Ce3GeO8 in I-42m by r2SCAN meta-GGA → magnetization M 0.00 Bohr magnetons per atom
Zr9O2N4 in P-3c1 by r2SCAN meta-GGA → magnetization M 0.00 Bohr magnetons per atom
IrNi3Sc2Ge4 in P4mm, no. 99 by r2SCAN meta-GGA (remark: the magnetic order is undecided) → magnetization M 0.00 Bohr magnetons per atom
Nb2BaRb2O7 in I4/mmm, no. 139 by r2SCAN meta-GGA → magnetization M 0.00 Bohr magnetons per atom
PbFCl-type LaSF by r2SCAN+rVV10 → magnetization M 0.00 Bohr magnetons per atom
B-Ta2O5 in C2/c, no. 15 by HSE06 hybrid DFT → magnetization M 0.00 Bohr magnetons per atom
Fe5B2 in C2/c, no. 15 by r2SCAN meta-GGA → magnetization M 1.66 Bohr magnetons per atom
Ba7CaW16O72Te8 in Cm, no. 8 by r2SCAN meta-GGA → magnetization M 0.00 Bohr magnetons per atom
Pd6NaSi4 in P-6m2, no. 187 by r2SCAN meta-GGA → magnetization M 0.00 Bohr magnetons per atom
FeSm2CaS5 in I4/mcm, no. 140 by r2SCAN meta-GGA (remark: 4f moments left out; the magnetic order is undecided) → magnetization M 0.44 Bohr magnetons per atom
SrSiN2 in P2_1/c, no. 14 by r2SCAN meta-GGA → magnetization M 0.00 Bohr magnetons per atom
Nb7CoBa8O28 in Cm, no. 8 by HSEsol (remark: the magnetic order is undecided) → magnetization M 0.09 Bohr magnetons per atom